## α-cristobalite SiO2(101) with 4.9 single silanols per nm², band of the symmetric Ir-C stretch of CH bonded to two C and Ir (mixed with the skeletal bend at CH bonded to two C and Ir; one mode per cell) at the reacting site after the step O-H* + Ir(EtCp)(cod) → O-Ir(cod)* + EtCpH (cod = 1,5-cyclooctadiene), 1.6 nm² cell
DFT-PBEsol results
remark: not checked against measurements; another conformer than in r2SCAN+rVV10; the product may have lower forms; rough, from few k-points
in-plane infrared intensity I_x + I_y per cell: 9.4 km/mol

## wurtzite beryllia in P63mc, B interstitial, defect charge +3, conc. 1E20 cm-3, w/o free-carrier scattering, directional avg.
PBEsol (partly with r²SCAN force constants) + T-matrix and Boltzmann transport results
remark: the same calculation in r2SCAN missed its lab check on dopants that give free carriers; the defect's scattering is probably a little low
lattice thermal conductivity κ_L at 300 K with the defect modeled as a massless force-constant perturbation: 159 W/m·K

## a parallel bilayer of MgCl2 in AbC BcA stacking, sites lettered from the bottom, anions in capitals
r²SCAN+rVV10 results
interlayer separation measured between the facing planes of atoms: 3.131 Å
ω_shear (rigid layers): 19.8 cm⁻¹
LB mode frequency (rigid-layer approximation): 42.4 cm⁻¹

## adsorption of Si2Cl6 on fluorinated anatase TiO2(101) bearing 5.2 terminal and 5.2 bridging F per nm², molecular adsorption, coverage 0.86 nm⁻²
r²SCAN+rVV10 results
shortest nonbonded distance from Si of the adsorbed species to F of the substrate surface: 3.07 Å
largest Si-Si bond length change upon adsorption: 0.036 Å
largest change in Si-Cl bond length on adsorption: 0.007 Å

## the aqueous reaction H2O2 + Si(OH)(NHSiH3)3 → SiH3(NH2) + Si(OH)(OOH)(NHSiH3)2, undissociated molecules at 1 mol/L in pure water, no explicit solvent
ωB97M-V/C-PCM//B3LYP-D4 results
remark: checked against only a few measurements
free energy of reaction ΔG_r (T = 25 °C): -21.4 kJ mol⁻¹

## Mo(100) with subsurface interstitial H, 1.3 H atoms/nm², lowest-energy site within 2.15 Å below the surface
rev-vdW-DF2 results
lowest of the three vibrational frequencies of H (host atoms fixed): 735 cm⁻¹
ν_mid(H) (middle of 3 modes, fixed host): 1356 cm⁻¹
H vibrational frequency (highest of three modes, frozen lattice): 1646 cm⁻¹

## luzonite Ga3AlAs4, Ar interstitial, atomically ordered alloy, growth limit most favourable to defect formation, argon chemical potential of 0 eV measured from the element
r²SCAN with HSE06 band edges results
remark: a lower state may be missing; not checked against measurements
defect formation energy of the +1 charge state for E_F at the valence band edge: 4.82 eV
defect formation energy of the 0 charge state for E_F at the valence band edge: 4.72 eV
formation energy with the Fermi level at midgap: 4.72 eV

## clean (010) face of orthorhombic NiSi (Pnma, shortest axis b), Cl atom (bonded to Si and Ni of the surface) of reacted NbCl5 (split into Cl3Nb (on Ni and Si), Cl (on Si) and Cl (on Ni and Si)), surface coverage 0.89 nm⁻²
r²SCAN ΔSCF on r²SCAN+rVV10 geometries results
remark: its lab check passed, but had no case like this; the thin slab distorts; the surface is metastable, as it has a lower form; other products may be lower
Cl 2p3/2 BE (vs. E_F, one-point calibration to experiment): 198.24 eV